First-principles data

Within HSE06, MgRuAs in #189 is found to have a density of states within about 0.2 eV of the Fermi level of 0.242 states/eV per atom.